Computed values

LaUAs2 (P4/mmm), (110) surface, 8.8 Å film
functional: PBEsol+D3(BJ)
average DOS within approximately ±0.2 eV of the Fermi level: 2.023 states/eV per atom
electron spin polarization in an energy window around EF: 80.20 %
largest local spin magnetic moment μ_spin: 2.173 Bohr magnetons

(100)-oriented tetragonal AlCuPt2 surface (I4/mmm, #139), d_slab = 6.0 Å
functional: SOGGA
average DOS within approximately ±0.2 eV of the Fermi level: 0.356 states/eV per atom

(10-10)-oriented hexagonal GaRuMg2 surface (P6_3/mmc, #194), d_slab = 14.9 Å
functional: r2SCAN meta-GGA
average DOS within approximately ±0.2 eV of the Fermi level: 0.551 states/eV per atom

monoclinic SnTi2ZrSe8 (C2/m, #12), ultrathin sheet, number of layers: 1
functional: rVV10
average DOS within approximately ±0.2 eV of the Fermi level: 0.209 states/eV per atom